gaseous Mo(N(CH3)2)3(SiHCl2) was studied in r²SCAN-D4//ωB97X-D3(BJ), where its ΔEST (triplet minus singlet) equals 2.6 kJ mol⁻¹.